| Compound | Symmetry | Case | Functional | Remark | Surface energy σ [J/m^2] |
|---|---|---|---|---|---|
| (101) YV2Al4 surface | I4/mmm | 12.3 Å slab | PET-OMat-S (machine-learned potential) | - | 1.6 |
| Hf5AlPb2 | I4/mcm | (101) surface, 9.8 Å film | PET-MAD-S 1.6 (machine-learned potential) | - | 1.7 |
| (101) FeIn2S4 surface | I-42m | 14.8 Å slab | DFT (LDA) | doubtful: it includes the strain energy of another functional's geometry | 0.7 |
| (11-20) Mn2ZnC surface | R3m | 4.2 Å slab | DFT-HSE06 | doubtful: it includes the strain energy of another functional's geometry | 1.8 |
| (100) ordered Rb0.5Li0.5Cl surface | P4/nmm | 11.8 Å slab | PET-MAD-S 1.6 (machine-learned potential) | - | 0.2 |
| Y4ZnAl3 | P4/mmm | (110) surface, 10.0 Å film | r2SCAN+SOC | - | 1.1 |
| (110) HfCu4Zn4 surface | I4/mmm | 11.9 Å slab | DFT (LDA) | doubtful: it includes the strain energy of another functional's geometry | 1.4 |
| (001) PtGeTe surface | P213 | 9.4 Å slab | DFT-r2SCAN | - | 0.8 |
| (11-20) BaPdO3 surface | P63mc | 8.5 Å slab | SevenNet-0 (machine-learned potential) | - | 0.7 |
| (100) BaNi3P2 surface | C2/m | 19.8 Å slab | DFT-HSE06 | doubtful: it includes the strain energy of another functional's geometry | 1.1 |
| Ag2GeO3 | Cmc21 | (100) surface, 9.7 Å film | DFT-PBEsol | - | 0.2 |
| (001) TaRu2 surface | I41/amd | 6.0 Å slab | BEEF-vdW | doubtful: it includes the strain energy of another functional's geometry | 2.8 |
| CaY2Pd | P4/mmm | (110) surface, 5.0 Å film | DFT-r2SCAN | - | 0.8 |
| (11-20) In3Al2N4As surface | R3m | 7.0 Å slab | HSEsol | doubtful: it includes the strain energy of another functional's geometry | 1.0 |
| (100) Ag2TeI4 surface | I4/m | 12.0 Å slab | WC | doubtful: it includes the strain energy of another functional's geometry | 0.3 |
| SrIn2I4 | C2/m | (100) surface, 12.2 Å film | r2SCAN-L | doubtful: it includes the strain energy of another functional's geometry | 0.0 |
| (010) HgGa2Se2 surface | C2/m | 7.5 Å slab | DFT (LDA) | doubtful: it includes the strain energy of another functional's geometry | 0.6 |
| Ir2Ni | Pnma | (001) surface, 7.9 Å film | DFT (LDA) | doubtful: it includes the strain energy of another functional's geometry | 3.3 |
| (001) VW5Mo6 surface | Immm | 13.3 Å slab | r2SCAN+SOC | doubtful: it includes the strain energy of another functional's geometry | 3.2 |
| Mo5Pt4 | I4/mmm | (110) surface, 5.9 Å film | r2SCAN+SOC | doubtful: it includes the strain energy of another functional's geometry | 2.3 |
| (11-20) CoAu2CuSn4 surface | P3m1 | 8.2 Å slab | PET-OMat-S (machine-learned potential) | - | 0.7 |
| (001) LaRuIn4 surface | Pmma | 7.4 Å slab | DFT-PBEsol | - | 1.0 |
| MgLa2Al | P4/mmm | (110) surface, 8.0 Å film | DFT-PBEsol | - | 0.9 |
| HfZr4N | P-1 | (110) surface, 3.7 Å film | DFT-r2SCAN | - | 1.9 |
| (100) ScCuB surface | Cmcm | 6.8 Å slab | PET-MAD-S 1.6 (machine-learned potential) | - | 2.3 |
| (11-20) Ga4BP5 surface | R3m | 3.7 Å slab | r2SCAN+SOC | doubtful: it includes the strain energy of another functional's geometry | 0.6 |
| (100) SrCuGaSi2 surface | I-4m2 | 8.5 Å slab | HSEsol | doubtful: it includes the strain energy of another functional's geometry | 0.9 |
| (010) PtAg3 surface | C2/m | 5.7 Å slab | DFT-r2SCAN | - | 1.3 |
| (110) PbClBr surface | Pnma | 3.9 Å slab | DFT-r2SCAN | - | 0.2 |
| (010) Ir2MnTe6 surface | C2/m | 7.9 Å slab | PET-OMat-S (machine-learned potential) | - | 0.8 |
| (010) BaLaCuS3 surface | P21/m | 6.1 Å slab | AM05 | doubtful: it includes the strain energy of another functional's geometry | 0.8 |
| (100) LiAgSO4 surface | I-4 | 7.6 Å slab | DFT-PBEsol | - | 0.3 |